{"compound": "UPdPb₂S₅", "space_group": "#36", "method": "r²SCAN", "energy of formation [eV per atom]": -0.91}
{"compound": "Yb(CH₃ON)₂(HCO₂)₃", "space_group": "#5", "method": "r²SCAN", "energy of formation [eV per atom]": -1.01}
{"compound": "Al₅FeMn₄", "space_group": "#123", "method": "r²SCAN", "log moment slope with log volume": 1.07, "hydrostatic bulk modulus [GPa]": 101}
{"compound": "C₈H₇BrO₃", "space_group": "#15", "method": "r2SCAN+rVV10", "mean Bader basin volume (C) [Å³]": 9.3, "mean Bader basin volume (H) [Å³]": 5.7, "mean Bader basin volume (O) [Å³]": 16.3, "mean Bader basin volume (Br) [Å³]": 33.6}
{"compound": "PaMn₄Li₃O₁₂", "space_group": "#204", "method": "r2SCAN+U shifted to the HSE06 gap", "refractive index at long wavelengths": 2.69, "electronic permittivity": 7.21, "refractive index at 589 nm": 3.08, "onset of direct absorption at 1 per μm [eV]": 2.29, "calculated onset above band gap [eV]": 0.11, "onset of direct absorption at 10 per μm [eV]": 2.42}
{"compound": "NiPdRhS4", "space_group": "Imma", "method": "r²SCAN", "net moment [μB per atom]": 0.00}
{"compound": "Zr2Pt9Cu", "space_group": "P4/mmm", "method": "r²SCAN", "permittivity at 633 nm (ε1)": 5.2, "permittivity at 633 nm (ε2)": 38}
{"compound": "Pt2RhSb", "space_group": "P4/mmm", "method": "r²SCAN", "absorption of a small sphere in water (400 to 700 nm) [μm²/μm³]": 8.6, "absorption of a small sphere in water (700 to 1350 nm) [μm²/μm³]": 2.1}
{"compound": "VCoIr2", "space_group": "P4/mmm", "method": "r²SCAN", "sizes of spin moments (with spin-orbit coupling, Co) [μB]": 1.38}
{"compound": "Ga₂MgTeSe₆", "space_group": "#15", "method": "r2SCAN+rVV10", "electron mass (along b) [m_e]": 0.27, "electron mass (at 12° from [10−1]) [m_e]": 0.62, "electron mass (at 22° from [101]) [m_e]": 1.6}
{"compound": "Ti7Pd", "space_group": "I4/mmm", "method": "r²SCAN", "resistivity times mean free path along worst axis [×10⁻¹⁶ Ω m²]": 25.5}
{"compound": "Fe₅Mn₃TaHf₃", "space_group": "#156", "method": "r²SCAN", "mean Bader charge (Hf) [e]": 1.31, "mean Bader charge (Ta) [e]": 0.60, "mean Bader charge (Mn) [e]": -0.48, "mean Bader charge (Fe) [e]": -0.62}
{"compound": "Bi₂AlTi₆", "space_group": "#189", "method": "r²SCAN", "states at the Fermi level [per eV per atom]": 0.25}
{"compound": "V₂FeO₆", "space_group": "#15", "method": "r2SCAN+U", "hole mass (along c) [m_e]": 9.4}
{"compound": "Sr2NiPdIn4", "space_group": "Amm2", "method": "r²SCAN", "states at the Fermi level per eV per atom of its element (Sr 4d)": 0.32, "states at the Fermi level per eV per atom of its element (Ni 3d)": 0.45, "states at the Fermi level per eV per atom of its element (Pd 4d)": 0.15, "states at the Fermi level per eV per atom of its element (In 5s)": 0.050, "states at the Fermi level per eV per atom of its element (In 5p)": 0.39}
{"compound": "Sc2Rh2Au", "space_group": "P4/mbm", "method": "r²SCAN", "plasma frequency [eV]": 3.43, "rms Fermi velocity [×10⁵ m/s]": 3.98, "resistivity times mean free path [×10⁻¹⁶ Ω m²]": 17.7, "lowest plasma frequency [eV]": 2.93, "highest plasma frequency [eV]": 3.66, "resistivity times mean free path along best axis [×10⁻¹⁶ Ω m²]": 14.8}
{"compound": "GaPt₄La", "space_group": "#65", "method": "r²SCAN", "width of hyperbolic range [eV]": 0.00, "mean interband ε2 from 800 to 2500 nm": 47}
{"compound": "Pd₃BaSi₂", "space_group": "#12", "method": "r²SCAN", "shear modulus [GPa]": 32.9, "Young's modulus [GPa]": 88.6, "Poisson ratio": 0.35, "density [g/cm³]": 7.44, "hydrostatic bulk modulus [GPa]": 97.0, "universal anisotropy index": 1.6}
{"compound": "Al₁₂PdLa₄", "space_group": "#229", "method": "r²SCAN", "remark": "metallic, and in good metals electrons carry most of the heat", "bulk over shear modulus": 1.28, "longitudinal sound speed [km/s]": 5.79, "transverse sound speed [km/s]": 3.58, "mean sound speed [km/s]": 3.95, "Debye temperature [K]": 427, "minimum lattice thermal conductivity [W/(m K)]": 0.95}
{"compound": "L10 CdPd", "method": "r²SCAN", "permittivity at 633 nm (ε1)": -6.5, "permittivity at 633 nm (ε2)": 10}
{"compound": "C₁₈H₂₂CuN₄O₈S₂", "space_group": "#2", "method": "r2SCAN+rVV10", "bulk over shear modulus": 2.11, "longitudinal sound speed [km/s]": 4.16, "transverse sound speed [km/s]": 2.24, "mean sound speed [km/s]": 2.50, "Debye temperature [K]": 360, "minimum lattice thermal conductivity [W/(m K)]": 1.1}
{"compound": "Pd₂Sc₂Ge", "space_group": "#15", "method": "r²SCAN", "remark": "metallic, and in good metals electrons carry most of the heat", "bulk over shear modulus": 2.93, "longitudinal sound speed [km/s]": 5.01, "transverse sound speed [km/s]": 2.42, "mean sound speed [km/s]": 2.72, "Debye temperature [K]": 311, "minimum lattice thermal conductivity [W/(m K)]": 0.81}
{"compound": "Fe₃VTi₄", "space_group": "#123", "method": "r²SCAN", "net moment [μB per atom]": 0.00}
{"compound": "Sn₂ZnCa₂", "space_group": "#12", "method": "r²SCAN", "mean Bader charge (Ca) [e]": 1.36, "mean Bader charge (Zn) [e]": -0.29, "mean Bader charge (Sn) [e]": -1.22}